Calculated properties

ZrNi4In (F-43m, cubic), gold at the nickel position, site fraction 1/16 | DFT-LDA (remark: doubtful: it includes the strain energy of another functional's geometry) | energy of substitution 0.53 eV
α-lead(IV) oxide (Pbcn, orthorhombic), phosphorus at the oxygen position, site fraction 1/16 | MACE-MPA-0 (machine-learned potential) | energy of substitution 1.33 eV
SrAg2GaGe (I4mm), Pb substituting for Ag, 1 in 10 | vdW-DF3-opt1 (remark: doubtful: it includes the strain energy of another functional's geometry) | energy of substitution 0.24 eV
AgZn2GaSe4 (Pm, monoclinic), tin at the gallium position, site fraction 1/4 | r2SCAN meta-GGA | energy of substitution 1.20 eV
CaO (calcia), antimony at the calcium position, site fraction 1/16 | HSE06 hybrid DFT (remark: doubtful: it includes the strain energy of another functional's geometry) | energy of substitution 7.64 eV
Mg3La4Y (P4/mmm, tetragonal), lutetium at the yttrium position, site fraction 1/4 | PET-MAD-S 1.6 (machine-learned potential) (remark: doubtful: it relaxed to a cell whose proportions differ from the given one's by over 8%) | energy of substitution 0.01 eV
c-trizirconium tetranitride (I-43d, cubic), calcium at the zirconium position, site fraction 1/12 | HSE06 hybrid DFT (remark: doubtful: it includes the strain energy of another functional's geometry) | energy of substitution 5.42 eV
Mg4NbRh5 (P4/mmm), V substituting for Nb, 1 in 4 | DFT (PBEsol) | energy of substitution 0.29 eV
Al4Hf2ZrC6 (R3m), B substituting for C (site 2 of 6), 1 in 24 | r2SCAN meta-GGA | energy of substitution 2.34 eV
BeCd4Te5 (I-4, tetragonal), gold at the cadmium position, site fraction 1/12 | PET-OMat-S+D3(BJ) (machine-learned potential) | energy of substitution 1.05 eV
CdZn2S3 (R3m), Ga substituting for Zn (site 1 of 2), 1 in 8 | r2SCAN meta-GGA | energy of substitution 1.65 eV
NbSiSe (P4/nmm, tetragonal), gallium at the silicon position, site fraction 1/8 | DFT-LDA (remark: doubtful: it includes the strain energy of another functional's geometry) | energy of substitution 0.44 eV
SnGe (R-3m, rhombohedral), silicon at the tin position (next to 4 Ge), site fraction 1/16 | AM05 (remark: doubtful: it includes the strain energy of another functional's geometry) | energy of substitution 0.28 eV
Ta2NbVN4 (P-6m2, hexagonal), iron at the vanadium position, site fraction 1/4 | PET-OMat-S (machine-learned potential) | energy of substitution 2.68 eV
CdSnGePAs (P1, triclinic), sulfur at the arsenic position, site fraction 1/7 | r²SCAN+SOC (remark: doubtful: it includes the strain energy of another functional's geometry) | energy of substitution -0.31 eV
In3GaSeS3 (Pm, monoclinic), tin at the indium position (next to 1 In and 3 S), site fraction 1/12 | HSE06 hybrid DFT (remark: doubtful: it includes the strain energy of another functional's geometry) | energy of substitution 1.63 eV
HfRh6Sn (P4/mmm), Bi substituting for Sn, 1 in 4 | r²SCAN+SOC | energy of substitution 1.18 eV
Cs2InBiI6 (R-3, rhombohedral), tin at the bismuth position, site fraction 1/4 | DFT-LDA (remark: doubtful: it includes the strain energy of another functional's geometry) | energy of substitution -0.66 eV
TiS (titanium(II) sulfide) (P6_3/mmc, hexagonal), ruthenium at the titanium position, site fraction 1/18 | HSE06 hybrid DFT (remark: doubtful: it includes the strain energy of another functional's geometry) | energy of substitution 3.05 eV
AgBi2Se3Cl (P2_1/m, monoclinic), sulfur at the chlorine position, site fraction 1/4 | HSE06 hybrid DFT (remark: doubtful: it includes the strain energy of another functional's geometry) | energy of substitution 2.28 eV
Ti3Se4 (P6_3/m, hexagonal), iridium at the titanium position, site fraction 1/12 | r2SCAN meta-GGA | energy of substitution 3.49 eV
Au7Zn (Fm-3m, cubic), indium at the zinc position, site fraction 1/4 | DFT-LDA (remark: doubtful: it includes the strain energy of another functional's geometry) | energy of substitution -0.08 eV
Cs2Li3GaO4 (Ibam, orthorhombic), nickel at the lithium position (site 2 of 2), site fraction 1/12 | r²SCAN+rVV10 | energy of substitution 3.50 eV
magnetite (Fe3O4) (Fd-3m), Br substituting for O, 1 in 16 | HSE06 hybrid DFT (remark: doubtful: it includes the strain energy of another functional's geometry) | energy of substitution 2.81 eV